Calculated properties

| compound | case | functional | ground-state spin multiplicity |
|---|---|---|---|
| gaseous RuOF2 | name: difluorooxoruthenium | ωB97M-V//ωB97X-D3(BJ) | 1 |